[LDA on rescaled PBEsol geometries] Rh [Fm-3m], single B-step kink (close-packed step, triangular microfacet) on (111), unreconstructed, from the vicinal (13 15 7) surface with kinks 9.3 Å apart and terraces 7.7 Å wide (remark: the same calculation in r2SCAN+rVV10 missed its lab check): energy cost of forming a single kink = 299 meV, estimated mean kink–kink distance for noninteracting thermal kinks at T = 25 °C = 15000 nm, estimated mean kink–kink distance for noninteracting thermal kinks at T = 200 °C = 200 nm, estimated mean kink–kink distance for noninteracting thermal kinks at T = 400 °C = 23 nm
[r²SCAN+rVV10 on rescaled PBEsol geometries] Ru [P63/mmc], kink in the close-packed steps (A and B in turn) on the (0001) surface, unreconstructed, from the vicinal (-1 4 -3 25) surface with kinks 9.4 Å apart and terraces 8.3 Å wide, mean of the A and B steps (remark: this method missed its lab check): energy cost of forming a single kink = 318 meV, estimated mean kink–kink distance for noninteracting thermal kinks at T = 25 °C = 32000 nm, estimated mean kink–kink distance for noninteracting thermal kinks at T = 200 °C = 330 nm, estimated mean kink–kink distance for noninteracting thermal kinks at T = 400 °C = 33 nm
[r²SCAN+rVV10 on rescaled PBEsol geometries] Cu [Fm-3m], kink in the close-packed A ledge with a square microfacet on the (111) surface plane, unreconstructed, from the vicinal (659) surface with kinks 8.8 Å apart and terraces 8.3 Å wide (remark: this method missed its lab check): energy cost of forming a single kink = 139 meV, estimated mean kink–kink distance for noninteracting thermal kinks at T = 25 °C = 28 nm, estimated mean kink–kink distance for noninteracting thermal kinks at T = 200 °C = 4.1 nm, estimated mean kink–kink distance for noninteracting thermal kinks at T = 400 °C = 1.6 nm